Task: estimate the HSE06 (partly with r2SCAN force constants) + T-matrix and Boltzmann transport result for the point defect W<sub>B</sub> in cubic boron phosphide (defects of charge -1, ignoring scattering from mobile carriers) (remark: the same calculation in r2SCAN missed its lab check on dopants that give free carriers; from a small supercell, whose images affect the defect strongly).
Answer: lattice heat conductivity for 1 × 10¹⁷ defects per cubic centimetre at room temperature 526 W/mK, lattice thermal conductivity at room temperature for a defect concentration of 1 × 10¹⁸ cm⁻³ 479 W/mK, lattice thermal conductivity at room temperature for a defect concentration of 1 × 10¹⁹ cm⁻³ 321 W/mK and κ<sub>latt</sub>(300 K) at a defect concentration of 1×10²⁰ cm⁻³ 118 W/mK

Q: What does PBEsol + Landauer transport give for the Σ53 (950)[001] symmetric tilt grain boundary in fcc Al (remark: the same calculation in r2SCAN missed its lab check)?
A: The area-specific resistance is 0.369 fΩ m², the mean electron reflection probability is 35.4 % and the area-normalized Landauer conductance is 0.9596 ×10¹⁵ S/m².